Simulation summary

According to HSE06 on r2SCAN geometries, an extra Ir atom in amorphous Zn2SiO4 (charge 0, mean over cells' lowest sites) (remark: not checked against measurements; a learned potential made the glass; charge or spin leaves the guest in some cells; an electronic state is unsure) has a solution energy relative to a free Ir atom of -3.09 eV.
According to HSE06 on r2SCAN geometries, a Ga atom (bonded to 5 O at 1.88 to 2.05 Å) in amorphous In-Ga oxide (In:Ga = 2:1) (defect-free, quenched sample 7) (remark: such values missed their lab check; a learned potential made the glass) has a nuclear quadrupole coupling constant C_Q of ⁷¹Ga of -14.0 MHz.
At the PBEsol on r2SCAN+rVV10 geometries level, a polar o-phase (Pca21) ZrO$_{2}$ (111) film with 6 layers of metal ions and vacuum on both sides (polar c axis, 1×2 cell, 2 OH⁻ on the P+ face and 2 H⁺ on the P− face, 2 Y_Zr + 1 V_O per 92 Å² cell, Y in the outermost cation layer of the P+ face) (remark: not checked against measurements) shows a dopant formation energy with bixbyite Y$_{2}$O$_{3}$ as source and monoclinic ZrO$_{2}$ as sink of -0.949 eV per Y.
At the optB86b-vdW on r2SCAN geometries level, a tungsten substitutional on tantalum in hexagonal TaN (tantalum nitride) in P-62m (most stable of the symmetry-inequivalent sites, chemical-potential limits from the pure elements or the onset of spontaneous vacancies, other compounds neglected) (remark: not checked against measurements; may not be converged with the cell's size) shows a W impurity formation energy in the Ta-rich limit, referenced to bulk W of 1.83 eV and a W impurity formation energy in the N-rich limit, referenced to bulk W of -0.85 eV.